DFT results

compound & case & theory & remark & result \\
\hline
Si(100)-(2×1) with H-Si-Si-H surface dimers (one H per dimer atom) & reaction Si-H* + MoCl5 → Si-Cl* + MoHCl4, A = 1.18 nm² per cell & r2SCAN+rVV10 & this method missed its lab check on barriers & E$_{TS}$ − E$_{IS}$, with the adsorbed state as initial state (IS) 0.70 eV; energy of the transition state with respect to the separated reactants -0.04 eV \\
α-cristobalite SiO$_2$(101) surface with a single-silanol density of 4.9 nm⁻² & reaction Hf-O-H* + Sn(NMe2)4 → Hf-O-Sn(NMe2)3* + HNMe2 (next cycle's ligand exchange; following O-H* + HfCl4 → O-HfCl3* + HCl and then O-HfCl3* + H2O → O-HfCl2(OH)* + HCl and then O-HfCl2(OH)* + H2O → O-HfCl(OH)2* + HCl and then O-HfCl(OH)2* + H2O → O-Hf(OH)3* + HCl; the grafted Hf is bonded to one O and one OH of the surface), A = 1.63 nm² per surface cell & rev-vdW-DF2//r2SCAN+rVV10 & r2SCAN+rVV10 missed its lab check on barriers & surface reaction barrier from the adsorbed reactant, E$_{act}$ 0.03 eV; E$_{TS}$ − E(separated reactants) -1.39 eV; energy barrier of the reverse surface reaction, from adsorbed products 0.64 eV; max(E$_j$ − E$_i$) over all states i and later states j of the reaction path, including the desorbed state 1.08 eV \\
clean Si(001)-2×1 having a lone germanium atom in the subsurface position just under the site & reaction GeH4(g) → GeH3* + H* (dissociative adsorption) at the two atoms of one dimer (bare Si and bare Si), A = 2.36 nm² per surface cell & rev-vdW-DF2//r2SCAN+rVV10 & r2SCAN+rVV10 missed its lab check on barriers & surface reaction barrier from the adsorbed reactant, E$_{act}$ 0.35 eV; E$_{TS}$ − E(separated reactants) -0.07 eV; reverse barrier 2.11 eV \\